First-principles data

Formula & Symmetry & System & Method & Remark & Result \\
\hline
B substituting for Si, plus added H, near the SiO$_{2}$/Si(001) interface in structural model 2 & - & z = 0.6 Å into amorphous SiO$_{2}$, with z = 0 at interface 1 & HSE06 hybrid DFT & one site in one model; a metastable level; this method missed its lab check & E(+2/+1) − E$_{V}$, with E$_{V}$ of Si 0.01 eV \\
HfZrO4 & Pc & Pt on Hf's site, polar orthorhombic phase, Hf and Zr in alternate (001) planes, charge -1, spin 1/2, about C1 symmetry, nucleus: Zr with 7 O at 2.03 to 2.28 Å, 3.22 Å from the atom with the most spin & r2SCAN on HSE06 geometries & hardly checked against measurements for such a metal; the isotropic part is numerically unsure by about 3 MHz; the isotropic part lacks core polarization; in a test radical the isotropic part was over 25% off the all-electron value & a$_{iso}$(⁹¹Zr) 3.34 MHz \\
orthorhombic TiSi$_{2}$ (titanium disilicide) & Cmcm & vacancy-assisted Sc migration, Ti-site substitution plus Ti vacancy, a < c < b cell convention & RPBE on r2SCAN geometries & the same calculation in r2SCAN missed its lab check; an upper bound & extrinsic diffusion activation energy (fixed vacancy concentration) 4.76 eV \\
SiH4 adsorbed on Si-terminated TaSi2(10-12) precovered with 3.9 N(CH3)2 per nm² & - & 1.53 nm² cell & r2SCAN+rVV10//rev-vdW-DF2 & the same calculation in rev-vdW-DF2 missed its lab check on clean surfaces; the layer rearranges into a higher form than its reference, and a lower one may exist; an adsorbed state may be short-lived & change in adsorption energy relative to the clean surface (positive = weaker binding) 0.55 eV \\